Simulation summary

crystal  symmetry  case  method  valence band maximum below the vacuum level [eV]
CuPt-ordered Ga2AsSb  R3m  (11-20) surface, 6.4 Å film  GGA-PBE  4.80